Simulation summary

AsCdP (space group #24) by r2SCAN meta-GGA → elastic Debye temperature 257.6 K
Sr4BiMoH4 (space group Cmmm) by MACE-MPA-0 (machine-learned potential) → elastic Debye temperature 216.9 K
AsIn4NP2 (space group #6) by PET-MAD-S 1.6 (machine-learned potential) → elastic Debye temperature 285.6 K
Al4As2NP (space group #111) by DFT (PBEsol) → elastic Debye temperature 476.8 K
TaPd (space group P4/mmm) by DFT (PBEsol) → elastic Debye temperature 319.0 K
Ti3VCN (space group Imm2) by DFT (PBEsol) → elastic Debye temperature 674.0 K
CaMgO6Sn2 (space group #44) by MACE-MPA-0+D3(BJ) (machine-learned potential) → elastic Debye temperature 538.3 K
dicopper trioxide (space group #43) by r2SCAN meta-GGA → elastic Debye temperature 470.4 K
InPS2Se2 (space group #1) by DFT (PBEsol) → elastic Debye temperature 192.6 K
I2O4Pb3Se (space group #38) by DFT (PBEsol) → elastic Debye temperature 199.1 K
CdF4Rb2 (space group #139) by DFT (PBEsol) → elastic Debye temperature 240.3 K
Ba2Sr2CuPdO4Se2 (space group I-4m2) by MACE-MPA-0 (machine-learned potential) → elastic Debye temperature 258.9 K
HgMoRu (space group #107) by HSE12s → elastic Debye temperature 322.8 K
AgTlTe (space group P-6m2) by DFT (PBEsol) → elastic Debye temperature 129.0 K
AgPt5 (space group #12) by DFT (PBEsol) → elastic Debye temperature 259.1 K
wurtzite gallium(III) nitride by DFT (PBEsol) → elastic Debye temperature 618.9 K; vs measured: Debye temperature 600 K (298 K)
calcium metatantalate (space group #12) by MACE-MPA-0 (machine-learned potential) → elastic Debye temperature 388.5 K
MoSi6Ta2 (space group #21) by DFT (PBEsol) → elastic Debye temperature 587.5 K
CuF6GaNa2 (space group #12) by DFT (PBEsol) → elastic Debye temperature 277.9 K
AlBaNbO6Sr (space group #216) by DFT (PBEsol) → elastic Debye temperature 611.5 K
CdCo3Ge2 (space group #191) by DFT (PBEsol) → elastic Debye temperature 421.3 K
AgCdCuS4Si (space group #82) by DFT (PBEsol) → elastic Debye temperature 282.3 K
AuGeTe4 (space group #12) by DFT (PBEsol) → elastic Debye temperature 181.1 K
In2AlBSb4 (space group Amm2) by PET-OMAD-S (machine-learned potential) → elastic Debye temperature 229.6 K